Relaxed structures from a DFT study of a Si vacancy near the interface of Si4O5N2 on Si(001)

They can include metastable forms and reference structures, such as a clean host or a free molecule. Learned potentials proposed many of the starting structures, and made any amorphous part.

A periodic cell (H6N22O54Si153), relaxed in r2SCAN:
235
Lattice="11.5491 0 0 0 11.5491 0 -0.5436 -0.5228 28.8671" pbc="T T T"
O 10.918 7.304 0.146
O 0.401 11.333 0.298
O 3.312 11.31 0.327
Si 10.306 11.417 0.49
Si 2.203 3.557 0.626
Si 9.307 3.852 0.582
O 5.168 6.022 0.591
Si 4.955 11.247 0.628
Si 4.583 7.53 0.651
Si 5.21 3.29 0.814
Si 9.474 7.442 0.989
Si 2.281 7.581 1.013
Si 1.852 11.339 1.119
Si 9.567 1.784 1.807
O 5.556 8.065 1.844
Si 5.479 5.232 2.039
Si 1.793 5.514 2.012
Si 9.553 9.571 1.954
Si 5.49 1.459 2.124
Si 1.841 1.823 2.215
Si 9.371 5.52 2.236
Si 5.538 9.656 2.294
Si 1.824 9.411 2.384
Si 7.587 1.708 3.259
Si 11.359 1.843 3.407
Si 11.404 5.543 3.424
Si 7.388 5.597 3.427
Si 7.621 9.636 3.393
Si 3.648 5.543 3.502
Si 11.339 9.437 3.513
Si 3.699 1.711 3.621
Si 3.694 9.55 3.749
Si 7.498 3.633 4.734
Si 7.497 7.595 4.715
Si 7.585 -0.081 4.818
Si 11.355 7.477 4.814
Si 11.365 11.431 4.784
Si 3.7 3.667 4.915
Si 11.379 3.684 4.857
Si 3.7 7.49 4.879
Si 3.647 11.438 5.056
Si 9.406 7.5 6.143
Si 5.646 3.647 6.218
Si 1.745 3.659 6.237
Si 9.414 3.675 6.163
Si 1.735 7.507 6.191
Si 5.641 7.527 6.196
Si 5.665 11.408 6.232
Si 9.476 11.418 6.195
Si 1.67 11.415 6.257
Si 1.709 9.45 7.536
Si 9.444 9.446 7.51
Si 5.639 1.749 7.609
Si 1.722 1.76 7.62
Si 9.448 1.768 7.573
Si 1.743 5.599 7.584
Si 5.652 5.592 7.566
Si 9.414 5.595 7.552
Si 5.62 9.454 7.558
Si 3.686 1.729 8.924
Si 3.697 5.598 8.924
Si 11.352 5.597 8.933
Si 7.543 9.441 8.917
Si 3.649 9.465 8.872
Si 11.355 9.452 8.903
Si 7.547 1.734 8.976
Si 11.353 1.752 8.958
Si 7.534 5.576 8.975
Si 3.692 3.644 10.277
Si 7.538 3.643 10.347
Si -0.186 3.661 10.304
Si 7.532 7.529 10.296
Si -0.177 7.554 10.276
Si 3.657 7.563 10.256
Si 7.531 11.339 10.323
Si -0.187 11.358 10.303
Si 3.663 11.353 10.278
Si 1.762 3.603 11.629
Si 5.575 7.605 11.618
Si 9.466 7.556 11.645
Si 1.755 -0.196 11.659
Si 9.456 -0.21 11.694
Si 5.588 3.629 11.68
Si 9.472 3.622 11.698
Si 1.744 7.527 11.656
Si 5.571 11.328 11.655
Si 1.75 5.529 12.938
Si 9.528 5.611 12.938
Si 5.54 5.656 12.887
Si 5.554 1.663 13.042
Si 1.741 1.704 13.062
Si 9.457 1.686 13.089
Si 9.437 9.433 13.092
Si 1.788 9.455 13.051
Si 5.614 9.468 13.11
Si 7.523 5.791 14.078
Si -0.129 5.439 14.35
Si 3.652 5.579 14.308
Si 7.477 1.71 14.394
Si -0.151 9.368 14.396
Si -0.163 1.607 14.477
Si 3.651 1.669 14.459
Si 3.692 9.426 14.492
Si 7.541 9.604 14.529
Si 7.317 3.859 15.288
Si 0.196 7.38 15.613
Si 7.53 7.553 15.644
Si 3.659 3.681 15.711
Si -0.293 3.534 15.821
Si 3.403 7.427 15.764
Si 3.612 -0.235 15.923
Si -0.153 11.193 15.887
Si 7.599 -0.013 16.064
O 1.774 7.325 16.244
Si 9.059 3.883 16.74
Si 5.604 4.449 16.805
Si 9.634 7.142 16.797
Si 1.752 3.246 17.003
Si 5.624 6.822 16.976
H 1.8 1.745 17.09
Si 5.547 -0.02 17.316
Si 1.677 10.693 17.268
N 9.282 5.474 17.363
Si 9.666 -0.054 17.49
O 8.312 2.805 17.795
O 5.385 10.154 18.25
N 5.638 1.389 18.419
O 6.044 3.988 18.355
O 10.233 1.126 18.523
O 2.01 3.775 18.539
O 6.213 6.973 18.513
N 9.825 7.641 18.476
O 9.437 10.239 18.493
Si 6.902 2.628 18.605
Si 9.637 5.99 18.929
Si 1.818 0.047 19.422
O 11.026 5.322 19.418
Si 1.69 8.702 19.425
O 3.34 8.754 19.47
Si 9.367 8.949 19.466
Si 4.391 10 19.546
N 3.55 -0.02 19.617
Si 4.541 1.386 19.799
N 1.031 1.597 19.926
Si 7.077 7.065 19.887
Si 10.85 1.397 20.02
Si 1.941 3.139 20.038
N 7.762 8.662 20.017
O 7.409 2.334 20.102
N 8.423 5.92 20.103
O 1.188 7.246 20.161
N 1.177 10.161 20.249
N 3.486 2.593 20.596
Si 0.418 5.81 20.645
O 7.522 -0.29 20.807
O 10.322 9.13 20.816
O 5.357 9.713 20.817
O 10.142 2.595 20.86
O 1.379 4.466 20.907
H 6.094 6.844 20.947
O 10.562 0.114 20.954
Si 6.968 9.757 21.062
Si 7.05 1.21 21.236
N 5.369 1.211 21.35
Si -0.175 10.306 21.278
Si 9.028 5.697 21.701
N 10.78 5.989 21.948
H 2.889 0.582 22.093
Si 3.883 1.66 22.086
O 8.678 4.212 22.244
Si 9.275 2.713 22.251
O 8.014 1.695 22.44
O 8.107 6.745 22.526
O 7.284 9.303 22.599
O 0.393 10.482 22.791
Si 7.229 7.846 23.307
O 5.646 7.44 23.365
O 10.211 2.432 23.533
O 3.968 2.076 23.662
H 1.362 4.881 23.658
Si 10.991 6.232 23.659
O 10.829 7.811 24.039
Si 0.99 10.956 24.243
H 7.085 4.42 24.293
N 0.871 5.51 24.28
O 3.234 8.112 24.342
O 2.518 -0.033 24.37
O 9.678 5.6 24.405
Si 4.714 7.526 24.686
O 0.094 0.633 24.784
Si 3.593 1.062 24.922
N 7.85 7.775 24.904
Si 10.466 1.714 24.959
N 7.133 4.975 25.137
N 0.894 9.523 25.166
Si 8.41 6.111 25.284
Si 10.917 8.792 25.334
O 4.917 0.277 25.427
O 4.613 6.034 25.358
O 9.8 9.953 25.417
O 9.176 0.95 25.575
Si 2.21 8.529 25.555
N 5.391 8.623 25.825
Si 1.36 5.575 25.942
O 10.892 2.868 25.99
Si 7.072 8.843 26.03
N 7.276 10.564 26.023
O 3.041 1.97 26.139
Si 5.755 5.154 26.142
O 1.825 7.1 26.219
Si 8.9 11.043 26.23
O 2.491 4.492 26.367
Si 5.936 -0.074 26.658
O 10.878 7.938 26.701
O 2.982 9.397 26.666
N 5.116 3.686 26.778
N 8.887 6.162 26.914
Si 3.416 3.314 27.001
N 0.023 5.288 26.994
Si 4.473 9.103 27.18
O 6.494 1.305 27.301
Si -0.396 3.661 27.36
O 6.309 6.038 27.398
Si 10.469 6.534 27.407
O 7.476 8.385 27.543
O 9.24 11.04 27.822
Si 6.098 2.767 27.916
Si 7.644 6.795 27.926
N 5.117 10.54 27.891
O 0.746 2.845 28.153
O 4.391 7.886 28.224
O 7.472 3.441 28.443
O 9.946 3.672 28.406
H 1.216 7.311 28.528
N 3.205 3.006 28.718

A periodic cell (H6N22O54Si153), relaxed in r2SCAN:
235
Lattice="11.5491 0 0 0 11.5491 0 -0.5436 -0.5228 28.8671" pbc="T T T"
O 10.925 7.282 0.113
O 3.324 11.324 0.336
O 0.423 11.355 0.314
Si 9.316 3.83 0.542
Si 10.326 11.408 0.51
O 5.167 6.031 0.603
Si 4.967 11.254 0.629
Si 2.201 3.573 0.675
Si 4.595 7.545 0.662
Si 5.186 3.287 0.828
Si 9.496 7.446 0.978
Si 2.299 7.6 1.034
Si 1.871 11.36 1.139
Si 9.591 1.789 1.815
O 5.585 8.082 1.84
Si 5.495 5.236 2.043
Si 1.828 5.538 2.048
Si 9.59 9.57 1.97
Si 5.507 1.464 2.142
Si 9.422 5.512 2.205
Si 1.87 1.835 2.255
Si 5.57 9.671 2.295
Si 1.856 9.436 2.405
Si 7.612 1.728 3.273
Si 11.382 1.864 3.426
Si 7.432 5.601 3.41
Si 11.433 5.566 3.436
Si 7.653 9.656 3.404
Si 3.689 5.568 3.53
Si 11.374 9.46 3.533
Si 3.733 1.729 3.657
Si 3.734 9.581 3.765
Si 7.54 7.607 4.712
Si 7.622 -0.058 4.838
Si 7.537 3.658 4.751
Si 11.395 7.502 4.826
Si 11.401 11.456 4.805
Si 3.744 3.693 4.945
Si 11.415 3.712 4.873
Si 3.744 7.523 4.897
Si 3.693 -0.089 5.092
Si 9.449 7.539 6.149
Si 9.518 -0.094 6.218
Si 9.457 3.714 6.183
Si 1.776 7.543 6.204
Si 5.69 7.563 6.207
Si 1.708 -0.1 6.283
Si 5.714 -0.103 6.274
Si 1.783 3.696 6.259
Si 5.694 3.685 6.252
Si 9.495 9.481 7.526
Si 1.767 1.8 7.646
Si 9.508 1.811 7.596
Si 1.789 5.643 7.603
Si 5.701 5.642 7.59
Si 9.468 5.645 7.563
Si 1.754 9.482 7.559
Si 5.677 9.484 7.588
Si 5.696 1.794 7.66
Si 3.741 5.654 8.945
Si -0.146 9.49 8.931
Si 3.696 9.501 8.895
Si 7.609 9.482 8.945
Si -0.141 1.803 9
Si 3.723 1.782 8.963
Si 7.628 1.795 9.014
Si -0.149 5.656 8.956
Si 7.596 5.654 8.987
Si -0.127 -0.154 10.335
Si 3.708 -0.158 10.302
Si 7.612 -0.166 10.344
Si -0.128 3.73 10.335
Si 3.73 3.714 10.31
Si -0.12 7.603 10.319
Si 3.708 7.61 10.295
Si 7.612 7.587 10.347
Si 7.628 3.739 10.354
Si 5.638 -0.172 11.643
Si 5.67 3.716 11.649
Si 5.64 7.661 11.641
Si 1.806 -0.173 11.708
Si 9.531 -0.176 11.742
Si 1.801 3.717 11.688
Si 9.546 3.755 11.746
Si 1.795 7.58 11.709
Si 9.549 7.615 11.725
Si 5.613 5.703 12.896
Si 5.64 1.747 12.971
Si 1.777 1.775 13.045
Si 9.466 1.78 13.048
Si 1.813 5.629 13.06
Si 9.679 5.714 13.087
Si 1.862 9.482 13.136
Si 5.676 9.54 13.115
Si 9.554 9.481 13.195
Si 7.596 5.822 14.097
Si -0.174 1.747 14.404
Si 7.512 1.73 14.388
Si 3.743 1.795 14.352
Si 3.761 5.734 14.36
Si 3.792 9.398 14.534
Si 7.595 9.621 14.543
Si 0.037 5.693 14.629
Si -0.025 9.397 14.57
Si 7.322 3.867 15.272
Si 3.769 -0.101 15.745
Si 3.725 3.757 15.676
Si 7.556 7.574 15.664
Si -0.22 -0.164 15.817
Si 11.236 3.61 15.834
Si 3.596 7.474 15.935
Si 7.614 -0.01 16.065
Si 0.226 7.653 16.205
Si 9.016 3.864 16.764
Si 5.641 4.474 16.817
Si 9.552 7.152 16.841
Si 1.764 0.128 16.944
H 1.812 1.749 16.926
Si 1.764 3.417 16.929
Si 5.695 6.838 16.928
Si 5.552 -0.02 17.291
N 9.208 5.455 17.365
Si 9.629 -0.076 17.512
O 0.934 8.137 17.702
O 8.275 2.777 17.82
O 5.287 10.116 18.141
N 5.598 1.34 18.441
O 6.019 3.957 18.365
O 2.022 3.636 18.515
O 6.149 6.963 18.517
N 9.695 7.576 18.54
O 9.405 10.175 18.47
O 10.162 1.076 18.579
Si 6.86 2.593 18.628
Si 9.542 5.929 18.946
Si 1.51 8.421 19.214
O 3.148 8.706 19.171
Si 1.763 -0.025 19.296
O 10.931 5.229 19.409
Si 4.265 9.882 19.406
Si 9.288 8.906 19.485
N 3.471 -0.12 19.582
Si 4.482 1.279 19.802
N 0.999 10.024 19.849
N 0.979 1.498 19.91
Si 7.011 7.011 19.887
Si 1.89 3.026 20.03
N 7.69 8.611 20.029
Si 10.802 1.319 20.066
O 7.349 2.279 20.13
N 8.328 5.832 20.116
O 1.129 7.101 20.192
N 3.433 2.499 20.589
Si 0.328 5.69 20.642
O 5.224 9.568 20.684
O 7.405 -0.37 20.775
O 10.274 9.05 20.817
O 10.095 2.509 20.912
O 1.293 4.34 20.872
H 6.028 6.791 20.948
O 10.566 0.018 20.987
Si 6.826 9.682 21.024
Si -0.146 10.191 21.139
Si 6.981 1.132 21.24
N 5.298 1.109 21.357
Si 8.94 5.621 21.708
N 10.702 5.886 21.944
H 2.821 0.518 22.099
Si 3.821 1.588 22.088
Si 9.192 2.651 22.278
O 8.569 4.14 22.251
O 7.957 1.593 22.446
O 8.056 6.705 22.527
O 7.115 9.249 22.575
O 0.627 10.326 22.578
Si 7.155 7.796 23.298
O 5.59 7.339 23.38
O 10.112 2.445 23.579
H 1.308 4.834 23.639
Si 10.933 6.177 23.643
O 3.913 2.035 23.653
O 10.765 7.765 23.994
Si 1.019 10.856 24.096
H 7.03 4.398 24.313
N 0.828 5.474 24.258
O 3.207 8.074 24.335
O 2.513 -0.091 24.374
O 9.626 5.556 24.407
O 0.028 0.513 24.504
Si 4.678 7.488 24.705
Si 3.57 1.023 24.926
Si 10.499 1.637 24.92
N 7.804 7.757 24.887
N 0.866 9.465 25.081
N 7.085 4.96 25.151
Si 8.365 6.094 25.282
Si 10.888 8.743 25.29
O 4.917 0.269 25.416
O 4.566 6.019 25.417
O 9.775 9.902 25.418
Si 2.175 8.484 25.539
O 9.238 0.908 25.629
N 5.358 8.621 25.812
Si 1.328 5.529 25.919
O -0.456 2.719 25.956
Si 7.042 8.833 26.018
N 7.271 10.555 26.025
O 3.025 1.926 26.152
Si 5.723 5.139 26.176
O 1.8 7.051 26.205
Si 8.905 11 26.253
O 2.452 4.439 26.35
Si 5.932 -0.078 26.654
O 10.882 7.88 26.652
O 2.933 9.361 26.657
N 5.088 3.664 26.793
N 8.857 6.155 26.907
Si 3.39 3.282 27.007
N -0.016 5.225 26.958
Si 4.436 9.105 27.169
O 6.492 1.299 27.305
Si -0.392 3.583 27.318
O 6.293 6.022 27.424
Si 10.452 6.49 27.377
O 7.448 8.375 27.531
O 9.242 10.975 27.844
Si 6.068 2.749 27.935
Si 7.63 6.793 27.931
N 5.091 10.542 27.873
O 0.696 2.847 28.247
O 9.839 3.541 28.218
O 4.382 7.896 28.224
O 7.406 3.448 28.516
H 1.221 7.311 28.549
N 3.182 3.001 28.728

A periodic cell (H6N22O54Si153, charge +1, net moment 1 μB), relaxed in r2SCAN:
235
Lattice="11.5491 0 0 0 11.5491 0 -0.5436 -0.5228 28.8671" pbc="T T T"
O 10.943 7.273 0.121
O 3.306 11.319 0.323
O 0.405 11.35 0.31
Si 9.33 3.821 0.523
Si 10.31 11.409 0.507
O 5.162 6.027 0.597
Si 4.949 11.245 0.621
Si 2.212 3.564 0.671
Si 4.58 7.536 0.656
Si 5.2 3.28 0.824
Si 9.503 7.431 0.973
Si 2.277 7.594 1.016
Si 1.853 11.354 1.129
Si 9.564 1.785 1.81
O 5.542 8.073 1.858
Si 5.479 5.233 2.038
Si 1.8 5.533 2.033
Si 9.557 9.563 1.954
Si 5.477 1.454 2.141
Si 1.84 1.829 2.248
Si 9.406 5.499 2.197
Si 5.528 9.666 2.296
Si 1.814 9.427 2.389
Si 7.577 1.724 3.267
Si 11.345 1.861 3.423
Si 7.409 5.599 3.399
Si 11.402 5.558 3.436
Si 7.616 9.65 3.392
Si 3.652 5.564 3.513
Si 11.329 9.46 3.527
Si 3.692 1.725 3.649
Si 3.68 9.574 3.755
Si 7.48 3.656 4.741
Si 7.486 7.605 4.702
Si 7.565 -0.064 4.828
Si 11.332 7.501 4.822
Si 11.332 11.455 4.808
Si 3.675 3.693 4.929
Si 11.352 3.706 4.877
Si 3.677 7.517 4.883
Si 3.618 11.453 5.076
Si 9.38 7.539 6.149
Si 5.637 -0.114 6.243
Si 9.44 -0.093 6.23
Si 5.619 3.688 6.227
Si 9.382 3.71 6.189
Si 1.708 7.542 6.197
Si 5.62 7.559 6.187
Si 1.637 -0.101 6.279
Si 1.717 3.694 6.255
Si 9.396 9.479 7.537
Si 1.677 1.799 7.643
Si 5.583 1.787 7.613
Si 9.396 1.813 7.62
Si 1.703 5.643 7.596
Si 5.606 5.641 7.569
Si 9.374 5.645 7.566
Si 1.663 9.481 7.553
Si 5.578 9.481 7.564
Si 3.635 1.779 8.949
Si 3.652 5.655 8.936
Si 11.31 5.655 8.949
Si 3.603 9.502 8.884
Si 7.482 9.482 8.941
Si 11.309 9.494 8.928
Si 7.462 1.795 9.004
Si 11.315 1.805 8.999
Si 7.479 5.655 8.978
Si 3.6 -0.157 10.292
Si 7.439 -0.164 10.336
Si 11.309 -0.15 10.336
Si 3.629 3.71 10.293
Si 7.434 3.741 10.344
Si 11.313 3.735 10.334
Si 3.597 7.613 10.286
Si 7.449 7.585 10.344
Si 11.316 7.603 10.311
Si 1.708 -0.163 11.7
Si 5.482 -0.178 11.693
Si 9.368 -0.144 11.684
Si 1.716 3.707 11.672
Si 9.369 3.698 11.661
Si 5.497 3.772 11.719
Si 1.688 7.582 11.698
Si 9.399 7.618 11.67
Si 5.482 7.669 11.69
Si 9.388 5.654 12.932
Si 1.691 1.777 13.048
Si 5.531 1.769 12.987
Si 9.346 1.777 13.04
Si 1.687 5.625 13.035
Si 5.342 5.772 13.035
Si 1.745 9.486 13.125
Si 9.342 9.517 13.091
Si 5.496 9.524 13.2
Si 7.392 5.835 14.109
Si -0.262 5.481 14.328
Si -0.269 1.703 14.382
Si 3.653 1.843 14.371
Si 7.407 1.754 14.402
Si -0.238 9.449 14.383
Si 3.439 5.842 14.609
Si 7.463 9.642 14.555
Si 3.583 9.466 14.681
Si 7.2 3.892 15.305
Si 11.237 7.438 15.536
Si 3.608 3.775 15.745
Si 7.332 7.593 15.67
Si -0.249 -0.213 15.793
Si 3.751 -0.012 15.809
Si 11.12 3.569 15.798
Si 7.591 0.01 16.069
Si 3.398 7.7 16.401
Si 8.941 3.863 16.746
Si 9.332 7.107 16.782
Si 1.735 0.133 16.947
H 1.613 1.746 16.931
Si 5.543 4.49 16.89
Si 1.648 3.399 16.95
Si 5.585 6.867 17.105
Si 5.582 -0.009 17.339
N 9.162 5.435 17.375
Si 9.653 -0.053 17.494
O 2.207 7.971 17.627
O 8.253 2.757 17.799
O 5.394 10.13 18.218
O 6.006 3.976 18.41
N 9.778 7.594 18.405
O 9.495 10.193 18.445
O 10.222 1.098 18.545
N 5.639 1.363 18.463
O 1.962 3.604 18.524
O 6.269 6.992 18.589
Si 6.871 2.62 18.657
Si 9.64 5.96 18.908
Si 1.883 -0.081 19.284
Si 2.002 8.312 19.271
O 11.031 5.274 19.371
Si 9.427 8.898 19.421
N 3.578 -0.124 19.612
O 3.56 8.627 19.645
Si 4.5 9.944 19.591
Si 4.547 1.308 19.831
N 1.223 9.879 19.755
N 1.066 1.427 19.91
Si 10.886 1.237 20.042
Si 1.928 2.98 20.044
Si 7.144 7.085 19.953
N 7.845 8.678 20.044
N 8.462 5.917 20.117
O 1.345 7.02 20.108
O 7.395 2.351 20.151
N 3.485 2.504 20.599
Si 0.441 5.677 20.623
O 10.472 8.921 20.711
O 7.627 -0.261 20.838
O 10.719 -0.142 20.848
O 5.49 9.769 20.845
O 10.173 2.385 20.93
O 1.335 4.292 20.884
H 6.16 6.889 21.013
Si 0.048 10.06 21.049
Si 7.094 9.779 21.104
Si 7.066 1.207 21.277
N 5.381 1.146 21.371
Si 9.071 5.667 21.7
N 10.828 5.922 21.926
H 2.917 0.505 22.099
Si 3.893 1.595 22.111
O 8.723 4.168 22.186
Si 9.289 2.667 22.286
O 7.995 1.696 22.503
O 8.163 6.721 22.534
O 0.777 10.263 22.505
O 7.388 9.294 22.63
Si 7.285 7.826 23.319
O 5.697 7.44 23.355
O 10.206 2.47 23.584
H 1.368 4.818 23.65
Si 11.013 6.182 23.645
O 3.963 2.04 23.672
O 10.814 7.764 23.991
Si 1.085 10.822 24.047
H 7.103 4.359 24.307
N 0.894 5.47 24.261
O 3.272 8.068 24.314
O 2.56 -0.095 24.355
O 0.059 0.468 24.415
O 9.695 5.55 24.391
Si 4.755 7.501 24.675
Si 3.609 1.012 24.934
Si 10.569 1.609 24.899
N 7.877 7.738 24.918
N 7.151 4.931 25.139
N 0.918 9.448 25.052
O 4.647 6.007 25.338
Si 8.429 6.067 25.281
Si 10.938 8.735 25.295
O 4.954 0.255 25.42
O 9.825 9.89 25.436
Si 2.232 8.47 25.515
O 9.292 0.89 25.591
N 5.411 8.604 25.822
Si 1.374 5.522 25.926
O -0.384 2.672 25.954
Si 7.094 8.819 26.035
N 7.308 10.543 26.026
Si 5.771 5.122 26.143
O 3.056 1.912 26.158
O 1.854 7.044 26.196
Si 8.941 10.998 26.242
O 2.498 4.435 26.347
O 2.979 9.357 26.632
Si 5.965 -0.094 26.661
O 10.931 7.859 26.65
N 5.119 3.657 26.781
N 8.902 6.125 26.91
Si 3.422 3.273 27.006
N 0.022 5.206 26.957
Si 4.473 9.089 27.166
O 6.519 1.287 27.311
Si -0.36 3.558 27.306
O 6.323 6.014 27.394
Si 10.492 6.474 27.384
O 7.495 8.359 27.546
O 9.247 11.002 27.838
Si 6.09 2.742 27.928
Si 7.662 6.767 27.921
N 5.112 10.53 27.88
O 0.72 2.823 28.242
O 9.863 3.512 28.2
O 4.395 7.883 28.223
O 7.423 3.456 28.497
H 1.216 7.312 28.526
N 3.198 2.999 28.728

A periodic cell (H6N22O54Si153, charge +1, net moment 1 μB), relaxed in r2SCAN:
235
Lattice="11.5491 0 0 0 11.5491 0 -0.5436 -0.5228 28.8671" pbc="T T T"
O 10.91 7.299 0.157
O 3.309 11.325 0.326
O 0.402 11.351 0.302
Si 10.307 11.418 0.495
Si 9.298 3.847 0.574
O 5.153 6.025 0.593
Si 4.951 11.252 0.626
Si 2.195 3.56 0.654
Si 4.575 7.536 0.653
Si 5.197 3.284 0.826
Si 9.468 7.451 0.999
Si 2.276 7.591 1.016
Si 1.851 11.352 1.122
Si 9.565 1.789 1.809
O 5.554 8.071 1.843
Si 5.474 5.236 2.037
Si 1.794 5.527 2.021
Si 9.557 9.581 1.958
Si 5.489 1.457 2.135
Si 1.842 1.828 2.235
Si 9.379 5.521 2.229
Si 5.538 9.663 2.287
Si 1.825 9.425 2.383
Si 7.588 1.72 3.261
Si 11.356 1.857 3.412
Si 7.391 5.606 3.415
Si 11.405 5.559 3.426
Si 7.621 9.652 3.387
Si 3.651 5.559 3.506
Si 11.342 9.456 3.514
Si 3.703 1.723 3.633
Si 3.696 9.569 3.745
Si 7.501 3.65 4.73
Si 7.502 7.61 4.7
Si 7.588 -0.067 4.817
Si 11.36 7.497 4.809
Si 11.367 11.447 4.787
Si 3.705 3.685 4.918
Si 11.381 3.703 4.859
Si 3.704 7.511 4.873
Si 3.652 11.45 5.062
Si 9.411 7.528 6.13
Si 9.478 -0.11 6.195
Si 1.75 3.683 6.236
Si 5.654 3.673 6.217
Si 9.415 3.701 6.161
Si 1.74 7.533 6.184
Si 5.648 7.553 6.182
Si 5.673 11.428 6.233
Si 1.673 -0.113 6.259
Si 9.421 5.631 7.538
Si 1.715 9.472 7.535
Si 9.448 9.468 7.506
Si 1.73 1.785 7.618
Si 5.649 1.774 7.604
Si 9.452 1.794 7.567
Si 1.75 5.629 7.576
Si 5.659 5.627 7.554
Si 5.629 9.473 7.554
Si 3.697 1.759 8.917
Si 3.706 5.634 8.912
Si 11.357 5.636 8.92
Si 3.658 9.491 8.866
Si 7.55 9.469 8.915
Si 11.36 9.479 8.899
Si 7.555 1.769 8.973
Si 11.357 1.784 8.95
Si 7.543 5.632 8.957
Si -0.182 -0.16 10.293
Si 3.678 -0.167 10.268
Si 7.54 -0.181 10.315
Si -0.181 3.701 10.284
Si 3.706 3.682 10.259
Si 7.549 3.704 10.311
Si -0.17 7.585 10.274
Si 3.67 7.594 10.254
Si 7.543 7.569 10.309
Si 1.765 -0.163 11.638
Si 5.584 -0.185 11.65
Si 1.771 3.651 11.599
Si 5.612 3.697 11.647
Si 1.754 7.561 11.65
Si 5.58 7.648 11.629
Si 9.464 -0.176 11.688
Si 9.47 3.687 11.666
Si 9.485 7.6 11.657
Si 1.763 5.562 12.93
Si 5.552 5.698 12.898
Si 9.538 5.651 12.945
Si 5.604 1.736 12.985
Si 1.748 1.752 13.018
Si 9.428 1.754 13.033
Si 1.805 9.495 13.037
Si 5.629 9.513 13.124
Si 9.461 9.479 13.109
Si 7.535 5.817 14.091
Si 3.65 5.64 14.316
Si -0.194 1.684 14.381
Si 7.489 1.741 14.394
Si 3.698 1.774 14.357
Si -0.104 5.495 14.352
Si -0.108 9.411 14.407
Si 3.689 9.47 14.494
Si 7.562 9.615 14.541
Si 7.318 3.883 15.297
Si 0.213 7.428 15.644
Si 3.685 3.719 15.709
Si 7.551 7.565 15.666
Si -0.203 -0.228 15.804
Si 3.743 -0.088 15.796
Si 11.215 3.554 15.795
Si 3.418 7.481 15.794
Si 7.625 -0.005 16.061
O 1.789 7.425 16.294
Si 9.041 3.886 16.769
Si 5.617 4.465 16.829
Si 9.653 7.13 16.819
Si 1.744 0.085 17.017
H 1.73 1.72 16.989
Si 1.725 3.389 16.965
Si 5.639 6.838 16.989
Si 5.582 -0.016 17.303
N 9.332 5.458 17.394
Si 9.669 -0.05 17.497
O 8.306 2.796 17.816
O 5.341 10.121 18.164
N 5.643 1.356 18.435
O 6.036 3.966 18.369
O 10.239 1.114 18.54
O 1.985 3.644 18.546
O 6.222 6.954 18.526
N 9.866 7.621 18.487
O 9.483 10.212 18.469
Si 6.897 2.61 18.63
Si 9.694 5.978 18.964
Si 1.831 -0.017 19.404
O 3.301 8.7 19.377
O 11.093 5.335 19.461
Si 9.392 8.927 19.459
Si 4.38 9.926 19.483
N 3.548 -0.095 19.593
Si 1.675 8.435 19.589
Si 4.543 1.313 19.811
Si 7.109 7.034 19.891
N 1.026 1.501 19.958
N 7.787 8.635 19.994
Si 10.839 1.344 20.053
O 7.396 2.303 20.125
Si 1.929 3.027 20.073
N 8.455 5.891 20.112
N 1.151 10.07 20.097
O 1.301 7.089 20.535
N 3.486 2.511 20.595
O 5.359 9.635 20.737
O 7.512 -0.335 20.773
Si 0.418 5.682 20.787
O 10.348 9.066 20.812
O 10.137 2.54 20.89
H 6.125 6.816 20.95
O 10.555 0.039 20.951
O 1.343 4.303 20.961
Si 6.964 9.709 21.034
Si 7.047 1.154 21.242
Si -0.142 10.246 21.231
N 5.365 1.133 21.357
Si 8.995 5.635 21.732
N 10.739 5.869 22.013
H 2.901 0.508 22.098
Si 3.885 1.594 22.1
O 8.599 4.149 22.235
Si 9.245 2.672 22.272
O 8.015 1.615 22.449
O 8.085 6.704 22.535
O 7.257 9.258 22.572
O 0.516 10.415 22.703
Si 7.206 7.811 23.313
O 5.624 7.408 23.369
O 10.18 2.448 23.558
O 3.953 2.045 23.659
Si 10.956 6.171 23.71
H 1.208 4.69 23.758
O 10.808 7.757 24.057
Si 1.005 10.912 24.199
H 7.059 4.391 24.331
N 0.854 5.466 24.302
O 3.22 8.098 24.338
O 2.519 -0.06 24.381
O 9.633 5.549 24.436
O 0.066 0.583 24.665
Si 4.696 7.511 24.694
Si 3.585 1.042 24.937
N 7.83 7.758 24.907
Si 10.48 1.687 24.954
N 0.876 9.495 25.137
N 7.1 4.962 25.163
Si 8.377 6.093 25.312
Si 10.902 8.764 25.337
O 4.919 0.275 25.429
O 4.587 6.029 25.384
O 9.787 9.928 25.415
Si 2.194 8.51 25.549
O 9.199 0.934 25.597
N 5.375 8.622 25.82
O 10.979 2.814 25.982
Si 1.345 5.554 25.962
Si 7.056 8.837 26.03
N 7.272 10.559 26.022
O 3.027 1.956 26.145
Si 5.727 5.149 26.17
O 1.802 7.083 26.211
Si 8.9 11.023 26.237
O 2.472 4.472 26.39
Si 5.937 -0.076 26.662
O 10.87 7.921 26.71
O 2.959 9.384 26.66
N 5.096 3.675 26.795
N 8.867 6.159 26.935
Si 3.4 3.296 27.019
N 0.004 5.267 27.01
Si 4.455 9.105 27.175
O 6.495 1.303 27.308
Si -0.397 3.631 27.358
O 6.291 6.038 27.418
Si 10.454 6.519 27.42
O 7.457 8.384 27.545
O 9.236 11.015 27.828
Si 6.081 2.758 27.93
Si 7.624 6.799 27.944
N 5.104 10.541 27.885
O 0.723 2.836 28.198
O 4.379 7.891 28.223
O 9.895 3.616 28.34
O 7.434 3.453 28.478
H 1.207 7.316 28.531
N 3.19 2.993 28.734
